First-principles data

With AM05, we obtain for cobalt on the platinum site in PtNi3GeSi3 in R3, rhombohedral (site fraction 1/4) a density of states N(E) averaged over approximately EF ± 0.4 eV of 0.392 states/eV per atom. With HSE06, we obtain for a neutral Co vacancy in MgZrCo in Cmcm (36-atom cell) a density of states N(E) averaged over approximately EF ± 0.4 eV of 0.494 states/eV per atom.